Computed values

| crystal | symmetry | functional | V/N [Å3/atom] |
|---|---|---|---|
| half-Heusler YPdBi | F-43m | DFT-PBE | 25.4 |